According to r2SCAN+rVV10, the band of the bend of OH bonded to Si (mixed with the Si-O stretch of OH bonded to Si; motion of the slab's own bonds; the higher in wavenumber of 2 such; 4 modes per cell) at the reacting site before the step O-SiMe3* + WF6 → O-WF5* + SiMe3F (earlier: SiMe3(NMe2) binds at O-H and loses NMe2 as HNMe2) on hydroxylated (101) face of α-cristobalite SiO2 with 4.9 OH nm⁻² present as single silanols (lateral cell size 1.6 nm²) (remark: such values missed their lab check in r2SCAN+rVV10) has a harmonic vibrational frequency of the band's lowest mode of 963 cm^-1 and a highest harmonic frequency in the band of 984 cm^-1.
According to r2SCAN+rVV10, the band of the Al-O stretch of OH bonded to two Al (mixed with the antisymmetric Si-C stretch of CH3 bonded to Si; 2 modes per cell) at the reacting site before the step O-H* + O-SiMe2(NMe2)* → (O)2SiMe2* + HNMe2 (earlier: SiMe2(NMe2)2 binds at O-H and loses NMe2 as HNMe2) on hydroxylated α-Al2O3(0001), with 15.3 bridging OH per nm² (1.4 nm² cell) (remark: such values missed their lab check in r2SCAN+rVV10) has a harmonic vibrational frequency of the band's lowest mode of 661 cm^-1 and a highest harmonic frequency in the band of 666 cm^-1.
According to r2SCAN+rVV10, the band of the antisymmetric deformation of CH3 bonded to N (mixed with the umbrella of CH3 bonded to N; 12 modes per cell) at the reacting site after the step Ge-H* + Hf(NMe2)4 → Ge-Hf(NMe2)3* + HNMe2 on H–Ge(111) (one Ge–H bond per surface Ge) (lateral cell size 1.2 nm²) (remark: the product may have lower forms) has a harmonic vibrational frequency of the band's lowest mode of 1438 cm^-1 and a highest harmonic frequency in the band of 1510 cm^-1.
According to r2SCAN+rVV10, the band of the bend of OH bonded to three La (the lower in wavenumber of 2 such; 5 modes per cell) at the reacting site after the step O-H* + MoO2Cl2 → O-MoO2Cl* + HCl on hydroxylated hexagonal La2O3(0001) surface with 10.0 OH/nm² (lateral cell size 1.2 nm²) (remark: such values missed their lab check in r2SCAN+rVV10; one of several forms of this termination; the product may have lower forms) has a harmonic vibrational frequency of the band's lowest mode of 459 cm^-1, a highest harmonic frequency in the band of 538 cm^-1, a harmonic wavenumber ν̃ probed by a surface-normal electric field of 520 cm^-1 and a harmonic vibrational frequency (E ∥ surface) of 504 cm^-1.